Computed values

GaMg4Sn3Sr2 (space group P-4m2) by r²SCAN => nearest-neighbour Mg–Sn distance 2.79 angstrom, nearest-neighbour Mg–Ga distance 2.84 angstrom, nearest-neighbour Sr–Mg distance 3.60 angstrom
CsK2Na3Br6 (space group C2/m) by r2SCAN+rVV10 shifted to the HSE06 gap => long-wavelength refractive index 1.66, high-frequency relative permittivity 2.75, 589 nm refractive index 1.69, optical birefringence (λ → ∞) 0.008, birefringence at 589 nm 0.009, Abbe value 37